Simulation summary

fluorine substituting for oxygen in amorphous indium gallium oxide with In:Ga = 1:5, at an O site with original bond lengths of 1.84 and 1.87 Å (Ga–O) and 2.09 Å (In–O) | HISS (remark: a learned potential made the glass; not checked against measurements; one site in one model; one of its charges may have a lower form; includes a lasting rearrangement of the glass) | Ec − ε(1+/1−) -0.28 eV
sinoite (Si2N2O), O–B defect pair (O_{N}–B_{Si}), charge-state-specific ground-state geometry | HSE06 hybrid DFT (remark: the supercell may bias an open shell's anisotropy; not checked against measurements) | lowest principal value of the force dipole tensor at defect charge q = +1, Fermi level at the top of the valence band (positive when it dilates the crystal) -13.9 eV | intermediate principal double-force moment of the defect (elastic dipole, positive = expansive), charge +1, Fermi level at the top of the valence band -8.4 eV | most positive principal value of the elastic dipole tensor for charge state +1, Fermi level pinned at the VBM (positive for an expansive defect) 0.8 eV
first intermediate in the aqueous cleavage of the Ge-Ge bond of Ge(OGeH3)3-GeH3 (a cluster model of germanium under its native oxide) by HF2⁻, 3 further explicit waters, etchant at 1 mol/L, associative path; at this point: adduct | ωB97M-V/SMD//B3LYP-D4 | Wiberg bond order (WBO) of the germanium–germanium bond to the leaving group 0.90 | IAO-derived charge of the germanium center 1.33 e | IAO charge on the leaving Ge 0.24 e | Ge-F Wiberg bond order (new bond) 0.36
Cl-covered Si(111) at 15.6 Cl atoms/nm², starting from the clean (2×2) reconstruction with adatoms and rest atoms, lateral cell area of 1.53 nm² | r2SCAN+rVV10 (remark: a rebuilt layer, which a real surface needn't reach; from a provisional projection) | average back-bond ICOHP to Si before surface modification (bonds that stay intact, surface Si that receives 1 added Cl) -5.07 eV | final-state average ICOHP of the unbroken back bonds to Si of surface Si atoms having 1 added Cl neighbors -5.43 eV
amorphous SiO2 with 4.1 OH per nm², band of the Si-O stretch of OH bonded to Si (mixed with the bend of OH bonded to Si; motion of the slab's own bonds; the highest in wavenumber of 3 such; one mode per cell) at the reacting site after the step (O)2Hf(NEtMe)2* + H2O → (O)2Hf(NEtMe)(OH)* + HNEtMe (earlier: Hf(NEtMe)4 binds at O-H and loses NEtMe as HNEtMe, then the grafted group loses NEtMe as HNEtMe to another O-H), 1.5 nm² cell | DFT (PBEsol) (remark: one small patch, and a learned potential made the glass; the product may have lower forms) | ⟨d⟩ of the stretching bonds 1.603 Å
Al4Sb3As in P-43m, N interstitial defect (N_{i}), ordered compound, μi set to the pure elements | HSE06 hybrid DFT (remark: a lower state may be missing; not checked against measurements) | defect formation energy at mid-gap 1.56 eV | lowest-formation-energy charge state at midgap 0.00 e | formation energy E_f of the defect with charge +1 for a Fermi level at the top of the valence band 1.35 eV | formation energy E_f of the defect with charge 0 for a Fermi level at the top of the valence band 1.56 eV | formation energy E_f of the defect with charge -1 for a Fermi level at the top of the valence band 2.45 eV | formation energy E_f of the defect with charge -3 for a Fermi level at the top of the valence band 4.53 eV
monoclinic HfO2 in P21/c, Si–Si defect pair (Si_{Hf}–Si_{Hf}), net magnetization 0 μB (q = -2), 1 μB (q = -3), metastable geometry for q = -2 | HISS (remark: a lower electronic state was found; one charge is never the lowest (negative U); the pair isn't bound at some charges; one vibration describes it poorly; from an extrapolated curve; such barriers missed their lab check, and real ones can be far lower) | electron capture barrier Eb (classical, CCD, initial charge state q = -2) 1.30 eV | Marcus-theory energy barrier to electron capture, initial charge -2 0.58 eV
amorphous Ga-Zn oxide (Ga:Zn = 5:1), nearest metal to an H on metal at an O vacancy holding two H (charge 0) | LAK on r2SCAN geometries (remark: such values missed their lab check; a learned potential made the glass; some sites include a lasting rearrangement of the glass) | ⁷¹Ga nuclear quadrupole coupling constant C_Q (mean absolute value, 16 sites with Ga in that position) 19.7 MHz | absolute ⁷¹Ga C_Q (lowest of 16 sites where that metal is Ga) 9.9 MHz | maximum absolute ⁷¹Ga quadrupolar coupling constant C_Q among 16 sites where that atom is Ga 28.7 MHz | 1σ scatter in the magnitude of C_Q(⁷¹Ga) over 16 sites occupied by Ga 6.0 MHz | average absolute C_Q of ⁷¹Ga, 6 sites with 3 O and 1 H neighbours 20.6 MHz | average absolute C_Q of ⁷¹Ga, 3 sites with 3 O and 2 H neighbours 19.1 MHz